PuSrCs2O4 (space group P2/m); r²SCAN+U; calculated bandgap: 2.01 eV
Mg5Y4Sr (space group P4/mmm); r2SCAN; stiffness matrix element C11: 52.3 GPa; stiffness matrix element C12: 31.4 GPa; stiffness matrix element C13: 29.8 GPa; stiffness matrix element C33: 52.4 GPa; stiffness matrix element C44: 35.5 GPa; stiffness matrix element C66: 40.9 GPa
BaAgSb (space group R3m); HSE06; calculated bandgap: 0.43 eV
MnFr3H5 (space group I4/mcm); HSE06; calculated minimum direct band gap: 3.02 eV; calculated energy gap including spin-orbit interaction: 3.01 eV
Y2MgAu4In (space group P4/mmm); r2SCAN (remark: metallic, and in good metals electrons carry most of the heat); bulk-to-shear modulus ratio: 4.56; longitudinal sound velocity: 3.36 km s⁻¹; sound velocity v_T (shear mode): 1.38 km s⁻¹; mean sound speed: 1.56 km s⁻¹; Θ_D: 169 K; minimum lattice contribution to the thermal conductivity: 0.45 W/(m·K)
La6ZnSn2 (space group P-62m); r2SCAN; Sn 5s orbital occupancy per atom: 1.3; occupied Sn 5s band center relative to the Fermi level: -7.07 eV; Sn 5p orbital occupancy per atom: 3.0; occupied Sn 5p band center relative to the Fermi level: -1.75 eV
Al9Co2Sr (space group P6/mmm); r2SCAN; free-carrier plasma frequency: 3.36 eV; square root of the mean-square Fermi velocity: 7.73 ×10⁵ m/s; ρ_0 × λ: 33.8 ×10⁻¹⁶ Ω m²; minimum plasma energy ħω_p: 2.95 eV; Drude plasma energy (maximum over directions): 4.07 eV; ρ_0λ along the best axis: 23.6 ×10⁻¹⁶ Ω m²
C12H12Cl4CuN2 (space group P-1); r²SCAN+rVV10; minimum N–H interatomic distance: 1.03 Å; minimum H–C interatomic distance: 1.08 Å; first-neighbor distance r(C–C): 1.35 Å; minimum Cu–Cl interatomic distance: 2.27 Å